DFT results

When Br<sub>i</sub> in orthorhombic TiSi<sub>2</sub> in Fddd, no. 70 (kick-out configuration with Br on the Si site, in equilibrium with 1 bar HBr and 1 bar H<sub>2</sub>, provided no compound precipitates) is calculated with DFT (r2SCAN) (remark: not checked against measurements), the log10 of the equilibrium concentration of dissolved Br in atoms per host atom at 100 °C is -66.3, the log10 of the equilibrium concentration of dissolved Br in atoms per host atom at 400 °C is -39.1 and the log10 of the equilibrium concentration of dissolved Br in atoms per host atom at 800 °C is -26.4.